Computed values

* monoclinic rubidium germanium trichloride [P21/m]: DFT-PBEsol smallest interatomic separation 2.329 Å
* AgCuAl2 [Cm]: DFT-PBE smallest interatomic separation 2.653 Å